First-principles data

## 4H-silicon carbide (P6_3mc), C-site Zn (Zn_C), polytype 4H, C h-site, defect charge +1, spin 2S = 3, no carrier-phonon scattering, orientational average
HSE06 (partly with r2SCAN force constants) + T-matrix and Boltzmann transport results
remark: the same calculation in r2SCAN missed its lab check on dopants that give free carriers; the defect's scattering is probably a little low; leaves out scattering by the defect's spin or reorientation; rough, as it's largely extrapolated to long waves; from a small supercell, whose images affect the defect strongly
kL (300 K, defect conc. 1e21 cm⁻³): 63.2 W m-1 K-1

## non-crystalline Si3N4 with areal densities of 4.3 fluorine atoms/nm² and 4.3 NH groups/nm², etch step (*N)2SiF2 + CHF3(g) → (*N)SiF3 + *N(CHF2) (CHF3 breaking the Si-N back bond; once the site has reacted with 1 HF), 1.16 nm² slab cell, reaction at the Si with starting bonds of 1.58 and 1.58 Å to F and 1.72 and 1.74 Å to N, of which the 1.72 Å one is cleaved
HSE06-D3(BJ)//r2SCAN+rVV10 results
remark: r2SCAN+rVV10 missed its lab check on barriers; its edge-sharing tetrahedra may be unusually reactive; one patch of a glass that a learned potential made; one site of one small amorphous model; the surface is metastable, as it has a lower form
Ea (from the adsorbed state): 3.31 eV
transition state energy ETS referenced to the free reactants: 2.95 eV
back-reaction barrier: 3.55 eV
overall energy barrier (largest rise from any state to a later one): 3.31 eV

## Ni3Si (Pm-3m), neutral Si vacancy, removed Si referred to the pure element
r2SCAN+rVV10 on rescaled r2SCAN geometries results
remark: not checked against measurements
defect formation enthalpy ΔHf: 3.87 eV

## pristine tungsten (100) surface, one impact of a neutral 8 eV He atom, normally incident, aimed 1.18 Å from a top-layer W atom and 1.37 Å from one 1.5 Å deep, substrate temperature 0 K, depths relative to the highest substrate atom, negative above it
r2SCAN molecular dynamics results
remark: one trajectory, not a mean
nearest-neighbor distance dNN of the projectile at 23.8 fs: 1.44 Å
nearest-neighbor distance dNN of the projectile at 25.9 fs: 1.38 Å
nearest-neighbor distance dNN of the projectile at 37.1 fs: 1.77 Å
nearest-neighbor distance dNN of the projectile at 45.8 fs: 2.13 Å
nearest-neighbor distance dNN of the projectile at 53.2 fs: 2.87 Å
nearest-neighbor distance dNN of the projectile at 60.3 fs: 3.91 Å

## amorphous In-Ga-Zn-O (In:Ga:Zn = 5:1:3), O atom (bonded to 3 In and 1 Ga; to 2 In and 1 Ga without the defect; 1.91 Å from the defect) at interstitial H (charge -1; as a hydroxyl; nearest metals In at 2.4 Å, In at 2.6 Å, In at 2.6 Å, Ga at 2.7 Å and In at 3.0 Å)
HSE06 on r2SCAN geometries results
remark: such values missed their lab check; a learned potential made the glass; the structure isn't a minimum in HSE06; it may ionize in a larger cell; metals trap two of the electrons, and in HSE06 such forms are almost never as stable as charge +1
¹⁷O quadrupolar coupling constant C_Q: 4.81 MHz

## Si-O bond-breaking reaction of water with the borosilicate glass model Si(OH)3-OB(OH)2 in aqueous solution (aided by H3PO4), 3 added explicit waters, c(etchant) = 1 mol/L, along the associative path
ωB97M-V/SMD//B3LYP-D4 results
remark: this method missed its lab check; the change with temperature is unreliable
activation free energy at 80 °C (largest rise from the reactants or any earlier minimum): 85.2 kJ mol⁻¹
log10 k (Eyring, per bond, k in s⁻¹, 80 °C, 1 M etchant): 0.3
activation free energy at 160 °C (largest rise from the reactants or any earlier minimum): 105.2 kJ mol⁻¹
log10 k (Eyring, per bond, k in s⁻¹, 160 °C, 1 M etchant): 0.3

## an isolated pair of neutral Co and Hg atoms, lowest electronic state found, head-on collision, by centre-of-mass energy
scalar-relativistic PBE0 results
remark: not checked against measurements
r_min at 1 eV: 2.112 Å
r_min at 3 eV: 1.925 Å
r_min at 10 eV: 1.675 Å
r_min at 30 eV: 1.419 Å
r_min at 100 eV: 1.129 Å
r_min at 300 eV: 0.883 Å

## one Sb atom on free-standing monolayer 1T-TiS2 with one S vacancy in the upper face
HSE06+rVV10 on r2SCAN+rVV10 geometries results
remark: the same calculation in r2SCAN+rVV10 missed its lab check
binding energy at the global-minimum site with respect to the free atom, positive if bound: 2.28 eV
transition-state energy for penetration relative to the free atom: 0.69 eV
energy of the lowest-energy site referenced to the adatom on the pristine sheet: -1.00 eV
energy of the penetration transition state referenced to the adatom on the pristine sheet: 1.97 eV

## bare NiSi(010), in the setting Pnma, whose b is the shortest axis, surface Ni atom (bonded to 4 Si; level with the surface's top heavy atom; one of 4 alike)
r2SCAN ΔSCF on r2SCAN+rVV10 geometries results
remark: its lab check passed, but had no case like this; the thin slab distorts; the surface is metastable, as it has a lower form
nickel 2p3/2 core-electron binding energy shift (ΔCEBE) from the same level in the substrate: -0.84 eV
initial-state contribution to the Ni 2p3/2 core-level shift relative to the substrate peak: -0.91 eV
final-state component of the Ni 2p3/2 CLS (referenced to the substrate line): 0.07 eV

## scission of the Si-N bond of Si(NH2)3-NHSiH3 (a Si3N4 model cluster) by OH⁻ in aqueous solution, 3 added explicit waters, c(etchant) = 1 mol/L, along the associative path
r2SCAN-D4/SMD//B3LYP-D4 results
remark: this method missed its lab check; ωB97M-V's Si-N barriers are far below those from measured etch rates
activation free energy at 25 °C (largest rise from the reactants or any earlier minimum): 61.2 kJ mol⁻¹
log10 k (Eyring, per bond, k in s⁻¹, 25 °C, 1 M etchant): 2.1

## HCl on Ni-terminated delta-Ni2Si(100) (axes b < a < c)
rev-vdW-DF2 results
remark: some starts fell apart, so it may be short-lived
adsorption zero-point energy difference, adsorbed minus free state: 0.04 eV
total net Bader charge summed over the adsorbate atoms: 0.05 e
work function shift on adsorption at 1 adsorbate per 1.05 nm²: -0.55 eV
highest unscaled harmonic adsorbate frequency ω_max: 2747 1/cm

## w-aluminum nitride, orientationally averaged
HSE06 (partly with r2SCAN force constants) + Boltzmann transport (3- and 4-phonon and isotope scattering) results
remark: only informally compared with measurements
phonon thermal conductivity at 200 K: 731 W m-1 K-1
phonon thermal conductivity at room temperature: 340 W m-1 K-1
phonon thermal conductivity at 400 K: 219 W m-1 K-1
phonon thermal conductivity at 600 K: 129 W m-1 K-1
expt.: thermal conductivity = 260 W/(m K) (ceramic, >99.8% purity)

## ZrO2 (P42/nmc), tetragonal structure, in tension along [001], other stresses relaxed
DFT (r2SCAN) results
remark: past the first instability in r2SCAN
true stress σ at a tensile strain of 20%: 17.8 GPa
true stress σ at a tensile strain of 22.5%: 17.1 GPa

## corundum (aluminium oxide), vacancy-Si pair (V_O–Si_Al), q = -2, S = 1/2, approximately C1 symmetry
DD-PBE0 on HSE06 geometries results
sum of Al atomic spin populations: 0.11 electrons
sum of O atomic spin populations: 0.30 electrons
sum of Si atomic spin populations: 0.59 electrons

## CH3COOH + Si(NH2)3(N(SiH3)2) → Si(NH2)3(OC(O)(CH3)) + SiH3(NHSiH3) (aqueous phase), purely implicit solvation in pure water, undissociated molecules at 1 M
ωB97M-V/SMD//B3LYP-D4 results
remark: checked against only a few measurements
G(products) − G(reactants) at 25 °C: -26.9 kJ mol⁻¹
electronic energy change of the reaction: -13.0 kJ mol⁻¹

## tetragonal ZrO2:Ba,Nb (P42/nmc, 3.12% Ba and 6.25% Nb relative to all cations), σ = 0, single SQS configuration, Zr29Nb2BaO64
DFT (PBEsol) results
remark: not checked against measurements; the tetragonal cell is distorted, and is tetragonal only on average
smallest pseudocubic lattice constant: 5.091 Å
intermediate pseudocubic lattice constant: 5.106 Å
largest of the three pseudocubic cell lengths: 5.211 Å